Simulation summary

Q: What does r2SCAN give for MnPd5Si (P4/mmm)?
A: The formation energy is -0.54 eV/atom.